Simulation summary

ceria (CeO2) in Fm-3m, +1.5% shear strain between [001] and [110] | PBEsol+D4 | E(ε) − E(0) 0.569 meV/atom | shear stress τ 0.935 GPa
BiBaRb in P63/mmc, No. 194 | HSEsol | volume per atom 40.7 Å^3/atom
Ni2RuSi3 in P4/mmm, No. 123 | DFT-r2SCAN | volume per atom 11.4 Å^3/atom
IrRh3 in Pm-3m, No. 221 | OFR2 | volume per atom 13.7 Å^3/atom
Ti4S5O in C2, No. 5 | SevenNet-l3i5 (machine-learned potential) | Hill shear modulus 49.23 GPa | VRH-averaged elastic modulus E 121.3 GPa | ω_max(Γ) of the simulation cell 422.5 1/cm | ν (Hill average) 0.232 | longitudinal sound speed in the polycrystalline material 6.189 km s⁻¹ | transverse acoustic velocity v_T in polycrystalline form 3.655 km s⁻¹
PtZrGe in F-43m, No. 216, -4.5% biaxial strain in the (001) plane, other dimensions held | DFT-r2SCAN | E(ε) − E(0) 98.24 meV/atom | avg. in-plane stress (+ = tension) -19.71 GPa
ordered Ga0.8Al0.2P0.8As0.2 in Imm2, No. 44, -1.6% biaxial strain in the (010) plane | DFT-PBEsol (remark: doubtful) | static relative permittivity 12.4
BiAuSrBa in F-43m, No. 216 | DFT-r2SCAN | mass per unit volume 7.689 g/cm3 | average distance from each atom to its closest neighbor 3.537 Å | unit-cell parameter a 8.168 Å | mean distance between the bismuth site and the 8 closest atoms 3.537 Å
SnGe2S6 in Fdd2, No. 43 | DFT-HSE06 | computed smallest direct gap 3.449 eV
PtPd2Cs2Se4 in Fmmm, No. 69, +0.75% biaxial strain in the (010) plane | r2SCAN+D3(BJ) | E(ε) − E(0) 0.366 meV/atom | avg. in-plane stress (+ = tension) 0.270 GPa
Au3W in P4/nmm, No. 129 | MACE-MPA-0 (machine-learned potential) (remark: without LO-TO splitting) | highest Γ-point phonon frequency 136 1/cm
Al5In2Sb4As3 in R3m, No. 160, at 3 GPa | PET-OMAD-S+D3(BJ) (machine-learned potential) | min. optical phonon freq. at Γ (imag. as negative) 22.08 1/cm